| compound | symmetry | system | method | remark | result |
|---|---|---|---|---|---|
| orthorhombic V5Ga | Cmmm | in the V5Si lattice | GGA-PBEsol | - | N(E) within ~0.2 eV of EF 1.007 states/eV per atom |
| orthorhombic Sc3Rh3FeCo2Cd3 | Imm2 | - | r2SCAN meta-GGA | doubtful: it relaxed to a cell whose proportions differ from the given one's by over 8% | cell volume per atom 16 Å^3/atom |